Calculations on cubic zinc-blende AlN with 4.17% of the cations substituted by Sr and 4.17% by Hf (zero stress, one Al44Sr2Hf2N48 special quasirandom structure (SQS)) with DFT (PBEsol) (remark: not checked against measurements) yield an a lattice parameter of 4.445 angstrom. Calculations on gaseous NbO2F (name: fluorodioxoniobium) with binary-encounter-Bethe (BEB) theory on G0W0 levels//ωB97X-D3(BJ) (remark: not checked against measurements) yield a total EI cross section (100 eV) of 8.81 Å², a total EI cross section (200 eV) of 7.67 Å², a total EI cross section (500 eV) of 4.86 Å² and a total EI cross section (1000 eV) of 3.04 Å².